r2SCAN predicts that Au1 Bi1 Cu1 Sn1 [P3m1, #156] (+2% (11-20) biaxial strain) has a DOS within ~0.2 eV of E_F of 0.414 states/eV per atom, a ⟨v_F⟩ of 8.424 10⁵ m/s, an elastic strain energy of 5.088 meV atom⁻¹ and a direction-averaged in-plane stress σ_ip (positive for tension) of 1.756 GPa.

PBEsol predicts that V1 Zn3 [Pm-3m, #221] (-3% (001) biaxial strain) has a DOS within ~0.2 eV of E_F of 0.489 states/eV per atom and a ⟨v_F⟩ of 3.569 10⁵ m/s.